When interstitial F near the interface of amorphous Al2O3 on amorphous InGaZn4O7 (3.7 Å into the amorphous Al2O3 from interface 1, bonded to 1 Al at charge +1, bonded to 2 Al at charge -1) is calculated with TASK (remark: one site in one model; one charge is only metastable; the glass itself may hold the carrier; the same calculation in HSE06 missed its lab check), the ε(0/-1) − E_VBM, a-InGaZn4O7 is -0.33 eV.

When the etch step (*Si)3Si(CH3) + HCl(g) → (*Si)2SiCl(CH3) + *SiH (HCl breaking the Si-Si back bond) on Si(111):H (1 H per top Si) (computational cell spanning 1.15 nm² in the surface plane) is calculated with RPBE//r2SCAN+rVV10 (remark: not checked against measurements), the E_ads of the reactant (negative if bound) is 0.03 eV and the reaction energy from separated reactants to product is 0.88 eV.

When the etch step (*Ge)GeBr3 + Br(g) → *Ge• + GeBr4(g) (Br• breaking the last Ge-Ge back bond; once the site has reacted with 2 HBr) on Ge(100)-(2×1) slab fully H-capped at the dimers, one H per dimer atom (simulation cell with a 1.28 nm² cross-section parallel to the surface) is calculated with HSE06-D3(BJ)//r2SCAN+rVV10 (remark: not checked against measurements; its electronic state is in doubt; without the halogen atom's spin-orbit coupling), the energy of reaction from the isolated reactants to the adsorbed products, without desorption is -1.29 eV.

We ran DFT-r2SCAN on a Zn atom (bonded to 4 O; 3.23 Å from the defect) at an O vacancy (charge +2; the missing O was bonded to 3 In; nearest metals In at 2.5 Å, In at 2.6 Å, In at 3.0 Å, Zn at 3.2 Å and Zn at 3.4 Å) in amorphous indium gallium zinc oxide with an atomic ratio of In:Ga:Zn = 3:1:2 (remark: such values missed their lab check; a learned potential made the glass) and found that its electric quadrupole interaction constant C_Q(⁶⁷Zn) is 21.8 MHz and its quadrupolar asymmetry is 0.83.